First-principles data

The (010) surface of GeSnO4 (Cmmm) (6.6 Å film) was studied in DFT-PBEsol, where its ionization potential equals 7.72 eV.
GaAlY2Sc4N8 (Fmmm, #69) was studied in DFT-PBEsol, where its energy of formation equals -1.61 eV per atom.